Computed values

Q: What does r²SCAN give for ZnBe2S3 (space group Cc)?
A: The magnetization M is 0.00 μB/atom.

Q: What does r²SCAN give for the RbV3O8(011) surface (space group P21/m)?
A: The surface energy is 0.32 J/m².

Task: estimate the DD-RSH-CAM with spin-orbit coupling result for chalcopyrite MgGeAs2.
Answer: calculated energy band gap 1.61 eV

Q: What does r2SCAN+rVV10 give for Au6InAl2 (space group I4/mmm)?
A: The magnetization M is 0.00 μB/atom.